HgCuNa2Cl6 (P1, #1) by r2SCAN+rVV10 → electron effective mass 19.00 m0
AuRhMg4 (C2/m, #12) by DFT (r2SCAN) → elastic shear modulus 36.7 GPa, E 93.2 GPa, Poisson's ratio 0.27, D_calc 6.17 g cm⁻³, B 63.7 GPa, universal anisotropy index (5G_V/GR + KV/KR − 6) 3.1
AlZnAu2 (P4mm, #99) by DFT (r2SCAN) → minimum Au–Al interatomic distance 2.59 Å, minimum Au–Zn interatomic distance 2.61 Å
Cu5Ge (Cmmm, #65) by DFT (r2SCAN) → single-crystal elastic constant C11 192 GPa, single-crystal elastic constant C12 141 GPa, single-crystal elastic constant C13 119 GPa, single-crystal elastic constant C22 172 GPa, single-crystal elastic constant C23 145 GPa, single-crystal elastic constant C33 189 GPa